DFT results

4H-SiC, Zn-for-Si substitution (Zn_Si), 4H polytype, charge 0, spin 1, on the hexagonal site of Si, about Cs symmetry, nucleus: Si with 4 C at 1.87 to 1.90 Å, 3.71 Å from the atom with the most spin, mean of 2 alike by DD-PBE0 on HSE06 geometries => Voronoi spin population of the atom 0.011 electrons
wz-AlN with In on 8.33% of all cation sites, ordered into alternate cation layers along c, unstressed, Al44In4N48 simulation cell, collective (uniform) polarization switching through a layered hexagonal intermediate structure by r2SCAN meta-GGA (remark: not checked against measurements) => polarization switching barrier 291.0 meV per formula unit, end-point energy difference of the switching path (final minus initial) at fixed dopant arrangement 0.0 meV per formula unit, spontaneous polarisation along c, taken as half the switched charge 132.5 μC/cm2